formula, space group, method, result
VSc₂MgO₆, "P1, #1", r2SCAN+U shifted to the HSE06 gap, direct-transition absorption onset at α = 1 × 10⁴ cm⁻¹ 3.07 eV; computed absorption onset relative to the band gap 0.08 eV; direct-transition absorption onset at α = 10 × 10⁴ cm⁻¹ 4.78 eV; absorption coefficient at 589 nm from direct transitions 0.00 per μm; theoretical maximum power conversion efficiency of a 0.5 μm thick solar cell from direct absorption 2.3 %
C₁₄H₁₄S₂, "P2₁/c, #14", r2SCAN + spin-orbit coupling, valence-band spin splitting Δv 0.00 meV; k-linear spin-splitting coefficient of the valence band 0.00 eV Å; conduction-band spin splitting Δc 0.00 meV; conduction band spin splitting parameter αc 0.00 eV Å
TiCu₂Se₃, "C2/m, #12", r2SCAN meta-GGA, K0 56 GPa
CaGeBi, Cmcm, r2SCAN+rVV10, bare conduction-electron plasma energy Ep 3.99 eV; minimum unscreened plasma energy over polarizations 3.36 eV; position of the lowest plasmon resonance 13.60 eV; localized surface plasmon resonance quality factor −ε1/ε2 at 633 nm 0.37; solar absorptance at zero transmittance 39 %; VLT (10 nm film) 32 %
TiGd₂O₅, "Pnma, #62", HSE06 hybrid DFT, computed energy gap 4.81 eV
Ca2VIr3, P63/mmc, r2SCAN meta-GGA, Fermi-level density of states g(EF) in the presence of SOC 0.60 per eV per atom; spin-orbit-corrected cohesive energy E_coh 5.20 eV/atom
TaSr₅N₅, "Pbcm, #57", r2SCAN meta-GGA, splitting of the top two valence bands 0.00 eV
Bi₂Au₃Pd₄, "C2/m, #12", r2SCAN meta-GGA, worst-axis ρ0λ 20.7 ×10⁻¹⁶ Ω m²